According to HLE17, Ge3Si6C [R3m, no. 160] ((0001) plane strained biaxially by +2%) has a N(E) within ~0.2 eV of EF of 0.042 states/eV per atom. At the rev-vdW-DF2 level, NTe [Cmcm, no. 63] shows a N(E) within ~0.2 eV of EF of 0.246 states/eV per atom and an average Fermi velocity of 7.342 10⁵ m/s. According to AM05, RuAl2 [Cmcm, no. 63] has a N(E) within ~0.2 eV of EF of 0.359 states/eV per atom and an E − E(Fddd) of 84.65 meV per atom. At the MS1 level, FeS [P-6m2, no. 187] (remark: not the ground state) shows a N(E) within ~0.2 eV of EF of 0.475 states/eV per atom, an average Fermi velocity of 2.721 10⁵ m/s, a spin polarization near the Fermi level of -27.92 % and a highest spin magnetic moment among all atomic sites of 3.487 μB. Measurements on FeS (hexagonal) find an ordered moment of 4 μB (for Fe, neutron diffraction). At the GGA-PBEsol level, Ti2SnN [P63/mmc, no. 194] shows a N(E) within ~0.2 eV of EF of 0.729 states/eV per atom. At the GGA-PBEsol level, ZrW2 [Fd-3m, no. 227] shows a N(E) within ~0.2 eV of EF of 0.445 states/eV per atom, a shear modulus (VRH average) of 90.21 GPa, an E_Hill of 239.1 GPa, an elastic modulus C11 of 332.6 GPa, an elastic modulus C12 of 175.8 GPa and an elastic modulus C44 of 99.06 GPa. At the GGA-PBEsol level, Ba2Zn2GeSn [P-6m2, no. 187] (under uniaxial strain of -3% in the [0001] direction) shows a N(E) within ~0.2 eV of EF of 0.271 states/eV per atom and a stress along the uniaxial loading direction (positive for tension) of -1.466 GPa. At the optB88-vdW level, YPt3Ge [P4mm, no. 99] shows a N(E) within ~0.2 eV of EF of 0.394 states/eV per atom. According to optB88-vdW, Sc2CoRh3Sn2 [Fmmm, no. 69] (under uniaxial strain of +3% in the [100] direction) has a N(E) within ~0.2 eV of EF of 0.535 states/eV per atom. According to DFT-LDA, FeSe [P63/mmc, no. 194] (remark: not the ground state) has a N(E) within ~0.2 eV of EF of 1.222 states/eV per atom, an average Fermi velocity of 3.091 10⁵ m/s, a spin polarization near the Fermi level of -46.95 % and a highest spin magnetic moment among all atomic sites of 2.200 μB. According to r2SCAN meta-GGA, Hf5ZrS3 [R3, no. 146] has a N(E) within ~0.2 eV of EF of 0.275 states/eV per atom, a shear modulus (VRH average) of 64.89 GPa, an E_Hill of 168.1 GPa, an elastic modulus C11 of 213.8 GPa, an elastic modulus C12 of 91.13 GPa and an elastic modulus C13 of 100.7 GPa. According to r2SCAN meta-GGA, Co2Ti3Al3 [P4/mmm, no. 123] has a N(E) within ~0.2 eV of EF of 0.628 states/eV per atom. At the r2SCAN meta-GGA level, RuPt [Pm-3m, no. 221] (lattice parameters set to RuAl values) shows a N(E) within ~0.2 eV of EF of 1.111 states/eV per atom, an average Fermi velocity of 4.945 10⁵ m/s, an elastic modulus C12 of 548.9 GPa and an elastic modulus C44 of 294.4 GPa. According to r2SCAN meta-GGA, Ba3Si4 [Immm, no. 71] (lattice parameters set to Ba3Ge4 values) has a N(E) within ~0.2 eV of EF of 0.509 states/eV per atom. At the r²SCAN+rVV10 level, 1T-TiSe2 (under uniaxial strain of +0.75% in the [11-20] direction) shows a N(E) within ~0.2 eV of EF of 0.229 states/eV per atom and an average Fermi velocity of 3.207 10⁵ m/s. According to HSE06 hybrid DFT, LiAuZn2Ge [I4mm, no. 107] has a N(E) within ~0.2 eV of EF of 0.360 states/eV per atom. According to r2SCAN meta-GGA, BaRuO3 [P63mc, no. 186] has a N(E) within ~0.2 eV of EF of 0.685 states/eV per atom. According to r2SCAN meta-GGA, LiScNbCoCu2Al3 [Pm, no. 6] has a N(E) within ~0.2 eV of EF of 0.699 states/eV per atom, a shear modulus (VRH average) of 46.21 GPa, an E_Hill of 120.9 GPa, a Poisson's ratio νH in the Hill approximation of 0.308, a polycrystalline P-wave velocity of 5.755 km/s and a S-wave velocity of the polycrystalline material of 3.029 km/s. At the GGA-PBEsol level, ZrPd2PtSi4 [Pm, no. 6] (lattice parameters set to ZrPd2NiSi4 values) shows a N(E) within ~0.2 eV of EF of 0.361 states/eV per atom. At the WC level, Fe3CoSi4 [R3] shows a N(E) within ~0.2 eV of EF of 0.796 states/eV per atom, a spin polarization near the Fermi level of 17.10 % and a highest spin magnetic moment among all atomic sites of 0.450 μB. According to r2SCAN meta-GGA, rutile VO2 [P42/mnm, no. 136] (under uniaxial strain of +2.4% in the [110] direction) has a N(E) within ~0.2 eV of EF of 0.467 states/eV per atom, a spin polarization near the Fermi level of 100 %, a highest spin magnetic moment among all atomic sites of 1.165 μB, an E_strained − E_unstrained of 7.568 meV per atom and a stress along the uniaxial loading direction (positive for tension) of 10.37 GPa. According to DFT-LDA, Ta2Fe3Co [R-3m] (spins 120° order) has a N(E) within ~0.2 eV of EF of 1.509 states/eV per atom, a highest spin magnetic moment among all atomic sites of 0.170 μB and an energy difference E − E(ferromagnetic start) of 24.19 meV per Fe atom. According to SCAN+rVV10, Co2GaGe [Fm-3m] (+0.75% uniaxial strain along [111]) has a N(E) within ~0.2 eV of EF of 0.325 states/eV per atom, an average Fermi velocity of 6.165 10⁵ m/s, a spin polarization near the Fermi level of 18.17 % and a highest spin magnetic moment among all atomic sites of 0.825 μB. According to GGA-PBEsol, C15b MgLaNi4 ((001) plane strained biaxially by +1.5%) has a N(E) within ~0.2 eV of EF of 0.985 states/eV per atom, an E_strained − E_unstrained of 2.966 meV per atom and a mean in-plane stress σ∥ (positive = tensile) of 2.259 GPa. According to HISS+SOC, Ti2GaC [R3m] (+2% uniaxial strain along [1-100], other dimensions held) has a N(E) within ~0.2 eV of EF of 0.213 states/eV per atom and an average Fermi velocity of 6.273 10⁵ m/s. According to DFT-LDA, YTi2N3 [I4/mmm, no. 139] ((001) plane strained biaxially by +2%) (remark: doubtful: the average over energy may be far from the value at the Fermi level itself, and can even change the other way) has a N(E) within ~0.2 eV of EF of 0.425 states/eV per atom. At the r2SCAN meta-GGA level, CoNiAl6 [R3m, no. 160] shows a N(E) within ~0.2 eV of EF of 0.487 states/eV per atom, a spin polarization near the Fermi level of -20.45 % and a highest spin magnetic moment among all atomic sites of 1.676 μB. At the GGA-PBEsol level, Mg2HfSbO6 [R3, no. 146] (remark: doubtful: the average over energy may be far from the value at the Fermi level itself, and can even change the other way) shows a N(E) within ~0.2 eV of EF of 0.424 states/eV per atom. According to r²SCAN+SOC, Ta2Se3 [P21/m, no. 11] ((100) plane strained biaxially by -1.5%) has a N(E) within ~0.2 eV of EF of 0.352 states/eV per atom. According to r2SCAN meta-GGA, Zr3Ti3GaBi2 [P-62m, no. 189] ((0001) plane strained biaxially by +2.4%, remaining dimensions unchanged) has a N(E) within ~0.2 eV of EF of 0.309 states/eV per atom, an E_strained − E_unstrained of 17.93 meV per atom and a mean in-plane stress σ∥ (positive = tensile) of 5.696 GPa. According to r2SCAN meta-GGA, Al3Mo2Cu [P4/mmm, no. 123] has a N(E) within ~0.2 eV of EF of 0.499 states/eV per atom. According to DFT-LDA, YRu2Cd3 [P6/mmm, no. 191] (pressure: 5 GPa) has a N(E) within ~0.2 eV of EF of 0.981 states/eV per atom.